## GaAl$_5$P$_3$As$_3$ [P3m1, No. 156]
DFT-r2SCAN results
cell parameter a: 3.942 angstrom
c lattice constant: 19.31 angstrom
ρ: 3.338 g/cc
avg. NN distance r$_{NN}$: 2.396 angstrom
distance from aluminum to the closest atom in its first coordination shell: 2.368 angstrom
maximum first-shell bond length around aluminum: 2.456 angstrom